Calculated properties

Within HSE06, Gd4O4SeS (No. 12) is found to have a net magnetic moment μ of 2.8 μB per atom. Within PBEsol, K2TiH5 (No. 123) is found to have a net magnetic moment μ of 0.0 μB per atom.